Calculated properties

Task: estimate the MACE-MPA-0 (machine-learned potential) result for the neutral N interstitial in Ti2ScBa3O9 (space group P-3m1, #164) (30-atom cell, from the pure elements).
Answer: defect formation energy 2.2 eV

Q: What does mBEEF give for Ag substituting for Ta in wolframite-type GaTaO4 (space group P2/c) (1 in 8) (remark: doubtful: it includes the strain energy of another functional's geometry)?
A: The substitution energy is 12.5 eV.